Calculated properties

r2SCAN meta-GGA run on Hf2AlN MAX phase, dilute Si impurity finished: solution energy of Si on the N site = 1.51 eV, heat of solution of silicon on the nitrogen sublattice at the solubility limit = 3.03 eV, Si_N defect relaxation volume ΔV_rel = 15.8 Å³